DFT results

SCAN run on InO6ScZn3 (R3m, no. 160), cell parameters taken from Zn3InGaO6 finished: average electron effective mass = 0.31 m0
SCAN run on HfSiO4 (I41md) (remark: doubtful: the result may have an error that comes from the set-up or the analysis) finished: average electron effective mass = 0.76 m0
DFT-PBEsol run on HfTi3O8 (Cm), -1.2% biaxial strain in the (001) plane (remark: doubtful) finished: average electron effective mass = 2.27 m0
DFT (LDA) run on Mo2SSe7W2 (Pm, no. 6) (remark: doubtful) finished: average electron effective mass = 0.53 m0
DFT-PBE run on MgO8SnTa2 (Amm2, no. 38), -0.5% (010) biaxial strain finished: average electron effective mass = 1.02 m0
GFN1-xTB (tight binding) run on 4H-Si, +2% (11-20) biaxial strain finished: average electron effective mass = 0.38 m0 [experimental value: unstrained Si (phase not stated): electron mass = 0.19 m_e (lowest value of the anisotropic mass)]
LAK run on HfO8Ti2Zr (Imm2, no. 44) finished: average electron effective mass = 1.41 m0
GFN1-xTB (tight binding) run on MoS7SeW3 (P3m1, no. 156), -1.5% [1-100] uniaxial strain, lateral dimensions fixed (remark: doubtful) finished: average electron effective mass = 1.18 m0